{"formula": "α-cristobalite SiO₂(101) slab bearing 4.9 single silanols (≡Si-OH) per square nanometer of surface", "case": "band of the Hf-O stretch of OH bonded to Hf (one mode per cell) at the reacting site before the step Hf-O-H* + Zr(NMe2)4 → Hf-O-Zr(NMe2)3* + HNMe2 (earlier: HfCl4 binds at O-H and loses Cl as HCl, then H2O replaces the grafted group's Cl with OH, releasing HCl (three times)), 1.6 nm² cell", "xc": "r2SCAN+rVV10", "remark": "such values missed their lab check in r2SCAN+rVV10; less sure, as it couples to atoms that were held", "wave number (harmonic) [cm-1]": 702, "harmonic frequency with H replaced by D [cm-1]": 678}
{"formula": "alpha-Al2O3", "sg": "R-3c", "case": "interstitial Co, charge +1, spin 1, about S6 symmetry, nucleus: O with 4 Al at 1.85 to 1.98 Å, 4.64 Å from the atom with the most spin, mean of 6 alike", "xc": "HSE06", "a_iso(¹⁷O) [MHz]": -0.66, "A_dip(¹⁷O) (A∥ = A_iso + 2A_dip) [MHz]": -0.17, "¹⁷O C_Q [MHz]": 2.38, "η_Q": 0.54, "site spin magnetisation (Voronoi-cell integration) [electrons]": 0.001, "l = 1 component of the spin population in the atom's PAW sphere [electrons]": 0.001}
{"formula": "phosphorus-doped β-Ga₂O₃ (C2/m) at a doping level of 6.3×10²⁰ cm⁻³ (1.67% of the gallium sites)", "case": "periodic array of neutral dopants, site beside 4 O, at the undoped r2SCAN lattice, site symmetry m, no spin-orbit coupling", "xc": "r2SCAN", "remark": "not checked against measurements", "VBM energy of the doped crystal relative to the pristine VBM, after alignment at the host cores [eV]": -0.024, "fraction of spectral weight preserved at the valence band edge [%]": 94, "fraction of the valence band edge state on phosphorus [%]": 0.0, "doping-induced conduction band edge shift (aligned at the host cores) [eV]": -0.071, "Bloch spectral weight of the CB edge [%]": 99, "P contribution to the conduction band minimum [%]": 0.5}
{"formula": "near-interface Si dangling bond with three Si back-bonds at HfSiO₄/Si(001)", "case": "0.6 Å into the Si from interface 1, the upper (001) face of Si against HfSiO4, total charge 0, reaction: Si-H + H2O → Si-OH + H2", "xc": "RPBE", "remark": "one path at one site in one model; not checked against measurements", "forward energy barrier [eV]": 1.85, "activation energy of the reverse reaction [eV]": 1.29, "ΔE_rxn [eV]": 0.55}
{"formula": "(112̄0)-oriented 4H-SiC with an otherwise H-saturated surface", "case": "reaction SiH2Cl* + H* → SiH2* + HCl(g) (elimination from an adsorbed fragment; the group's Cl leaves with the other site's H) at two bonded surface atoms (Si-SiH2Cl and C-H), 1.07 nm² cell", "xc": "HSE06-D3(BJ)//r2SCAN+rVV10 with a CCSD(T) cluster correction", "remark": "not checked against measurements; the reference surface relaxed to a lower form", "reaction energy to the separated products [eV]": 3.07, "ΔE_rxn to the adsorbed products, prior to product desorption [eV]": 2.87, "gaseous product desorption energy [eV]": 0.20}
{"formula": "gas-phase dissociative ionization e⁻ + La(NEtMe)2(OH) → La(NEtMe)2⁺ (rearranged) + OH + 2 e⁻", "xc": "B2GP-PLYP-D3(BJ)//ωB97X-D3(BJ)", "remark": "not checked against measurements", "0 K thermochemical limit for the reaction [eV]": 9.63}
{"formula": "H-covered AlN(0001̄)", "case": "reaction CH3(g) + H* → CH4(g) (abstraction by a radical) at a surface N atom, H on three top atoms in four, 1.00 nm² cell", "xc": "r2SCAN+rVV10", "saddle-point distance R(C···H) of the bond formed in the reaction [Å]": 1.31, "TS bond length of the scissile N-H bond [Å]": 1.29, "lower limit on ν_i of the TS imaginary mode [cm-1]": 1446}
{"formula": "cubic boron nitride", "case": "Gd_B", "xc": "r2SCAN", "remark": "the spin is unsure", "N_unpaired (excluding 4f, q = +1)": 1, "N_unpaired (excluding 4f, q = 0)": 0.0}
{"formula": "alpha-quartz GeO2", "sg": "P3121", "case": "C on Ge's site", "xc": "DD-RSH-CAM", "remark": "this charge state isn't settled", "distance of the C atom from the lattice site, charge +4 [Å]": 1.09}
{"formula": "amorphous In-Ga-O with In:Ga = 1:5", "case": "O atom (bonded to 1 In and 2 Ga; 3.89 Å from the defect) at interstitial H (charge +1; as a hydroxyl; nearest metals Ga at 2.4 Å, In at 2.6 Å, Ga at 2.7 Å, Ga at 2.9 Å and Ga at 3.0 Å)", "xc": "r2SCAN", "remark": "such values missed their lab check; a learned potential made the glass", "oxygen-17 quadrupolar coupling C_Q [MHz]": 5.81, "asymmetry parameter η of the electric field gradient tensor": 0.36}
{"formula": "the reaction Hf(NH2)Br4* → Hf(NH2)Br3* + Br* on Hf/N-terminated HfN(100)", "xc": "harmonic transition-state theory on optB88-vdW//rev-vdW-DF2", "remark": "the same calculation in rev-vdW-DF2 missed its lab check on barriers", "200 °C forward rate constant, log10(k/s⁻¹)": 7.6, "300 °C forward rate constant, log10(k/s⁻¹)": 8.5, "400 °C forward rate constant, log10(k/s⁻¹)": 9.1, "log10 of the reverse rate constant in s⁻¹ at 300 °C, per site at unit coverages": 2.8}
{"formula": "clean (001) face of TiSi₂ in the C54 structure", "case": "surface Ti atom (bonded to 8 Si, and to Al of the adsorbate; level with the adsorbate-free surface's top heavy atom) beside reacted AlHMe2 (split into C2H6Al (on Si and Ti) and H (on Si and Ti)), coverage 0.64 per nm²", "xc": "PBEsol ΔSCF on r2SCAN+rVV10 geometries", "remark": "its lab check passed, but had no case like this; the thin slab distorts; the surface is metastable, as it has a lower form; its calibration, in a metal, may not carry over; other products may be lower", "Ti 2p3/2 core-level binding energy (CLBE, Fermi-level reference, aligned to one measured peak) [eV]": 453.92}
{"formula": "amorphous multicomponent oxide with In, Ga and Zn cations in a mole ratio of 4:1:1", "case": "O atom (bonded to 2 In and 1 Zn at 1.96 to 2.05 Å), defect-free, quenched sample 5", "xc": "r2SCAN", "remark": "such values missed their lab check; a learned potential made the glass", "oxygen-17 quadrupolar coupling C_Q [MHz]": 4.72, "asymmetry parameter η of the electric field gradient tensor": 0.69}
{"formula": "SiH₃SiH₂SiH₂ adsorbate on RuSi(110) in the CsCl structure, terminated by both Ru and Si, carrying 14.4 preadsorbed Si per nm²", "case": "0.97 nm² cell", "xc": "RPBE//rev-vdW-DF2", "remark": "the same calculation in rev-vdW-DF2 missed its lab check on clean surfaces; the surface itself rearranges", "ΔE_f [SiH₄(g)/H₂(g) reference] [eV]": 0.25}
{"formula": "a-InGaZnO₄ (cooling rate 3 K/ps)", "case": "O atom (bonded to 2 In and 1 Ga; to 2 In, 1 Ga and 1 Zn without the defect; 1.50 Å from the defect) at interstitial H (charge +1; as a hydroxyl; nearest metals Zn at 2.3 Å, Zn at 2.4 Å, Zn at 2.5 Å, Ga at 2.6 Å and In at 2.9 Å)", "xc": "HSE06 on r2SCAN geometries", "remark": "such values missed their lab check; a learned potential made the glass; includes a lasting rearrangement of the glass", "oxygen-17 quadrupolar coupling C_Q [MHz]": -3.61}
{"formula": "intermediate of the gas-phase ligand exchange Ru(acac)2(CO)2 + AlCl3 → Ru(acac)Cl(CO)2 + Al(acac)Cl2", "case": "singlet, with both the old and the new bonds; acac: acetylacetonate", "xc": "ωB97M-V//ωB97X-D3(BJ)", "remark": "not checked against measurements", "H − H(separated reactants) at 298 K [kJ/mol]": -161.2}
{"formula": "polar orthorhombic (Pca21) Hf₀.₅Zr₀.₅O₂ with Ba on 6.25% of the cation sites and Nb on 12.5% of the cation sites", "case": "stress-free, one quasi-random Hf13Zr13Nb4Ba2O64 cell, single domain, axis 1 the long one and 3 along the polarization as counted from fluorite", "xc": "HSE06", "remark": "not checked against measurements", "stiffness matrix element C11 [GPa]": 222, "stiffness matrix element C22 [GPa]": 328, "stiffness matrix element C33 [GPa]": 303, "stiffness matrix element C23 [GPa]": 94, "stiffness matrix element C13 [GPa]": 42, "stiffness matrix element C12 [GPa]": 76}
{"formula": "gaseous Ir(CH2CHCHCH2)Cl", "xc": "ωB97X-D3(BJ)", "total dipole moment [D]": 4.29}
{"formula": "HfZrO4", "sg": "Pc", "case": "Al on Zr's site next to W on Hf's site, polar orthorhombic phase, Hf and Zr in alternate (001) planes, charge +2, spin 1/2, about C1 symmetry, nucleus: Zr with 7 O at 2.05 to 2.53 Å, 2.53 Å from the atom with the most spin", "xc": "DD-PBE0 on HSE06 geometries", "remark": "the isotropic part is numerically unsure by about 3 MHz; the isotropic part lacks core polarization", "⁹¹Zr isotropic hyperfine coupling constant [MHz]": 3.97}
{"formula": "cubic boron monoarsenide", "case": "As_B-Si_B complex, in its lowest form at each charge", "xc": "r2SCAN", "remark": "the pair may not be bound; not checked against measurements", "relaxation volume of the defect with charge +1, electron chemical potential at the VBM [Å3]": 32.8, "Ω_rel for q = +1 with E_F at the conduction-band minimum [Å3]": 31.7, "minimum dE_f/dε over defect orientations for biaxial tensile strain in the (001) plane, q = +1, E_F at the VBM [meV/%]": -462, "maximum dE_f/dε over defect orientations for biaxial tensile strain in the (001) plane, q = +1, E_F at the VBM [meV/%]": -406, "minimum ∂E_form/∂ε over orientations, uniaxial tension along [110] with lateral relaxation, charge state +1, Fermi level at E_v [meV/%]": -258, "strain coefficient of the formation energy (tension positive) for uniaxial loading along [110] with free lateral relaxation, most positive over orientations, charge +1, Fermi level at E_V [meV/%]": -186}
{"formula": "CoCl2(10-14) with one added CoCl2 unit", "case": "reaction Co* + 2 Cl* + 2 Hacac(g) → Co(acac)2(g) + 2 HCl(g) at the added Co atom (originally bonded to 4 Cl), 1.49 nm² cell", "xc": "rev-vdW-DF2//r2SCAN+rVV10", "remark": "r2SCAN+rVV10 missed its lab check on which materials etch; another spin state is close in energy; its electronic state is in doubt", "overall reaction energy, normalized per atom removed [eV]": 0.92}
{"formula": "H interstitial near the Si(001) interface with Si₂N₂O", "case": "5.6 Å into the Si from interface 1, bonded to 2 Si at charge +1, bonded to 1 Si at charge -1", "xc": "HSE06", "remark": "one site in one model", "net spin magnetic moment in charge state +1 [Bohr magnetons]": 0.00, "shortest bond distance from the H atom, to a neighbouring Si, charge state +1 [Å]": 1.597, "IAO charge of the H atom, charge state +1 [e]": -0.13}
{"formula": "polar orthorhombic (space group No. 29) Hf₀.₅Zr₀.₅O₂ co-substituted with Ga (3.12% of cation sites) and Sc (3.12% of cation sites) plus compensating O-site vacancies (1.56% of O sites)", "case": "stress-free, one quasi-random Hf15Zr15GaScO63 cell", "xc": "PBEsol", "remark": "not checked against measurements", "K_VRH [GPa]": 207, "arithmetic mean of the Voigt and Reuss shear moduli [GPa]": 97}
{"formula": "VN", "sg": "P-6m2", "case": "Al migration by the vacancy mechanism, starting from Al on N's site and a vacancy of N, whose lowest pair has Al moved to V's site", "xc": "RPBE on r2SCAN geometries", "remark": "the same calculation in r2SCAN missed its lab check; a structure wasn't relaxed in its final electronic state; an upper bound", "diffusion activation energy at constant vacancy concentration [eV]": 2.13}